DFT results

Formula & Case & Method & Minimum F-Zr distance between adsorbate F and surface Zr [angstrom] & Largest change in C–F bond distance upon adsorption [angstrom] \\
\hline
CF4 adsorbed on bare monoclinic ZrO2(-111) & coverage 0.75 per nm², intact & r2SCAN+rVV10 & 2.67 & 0.018 \\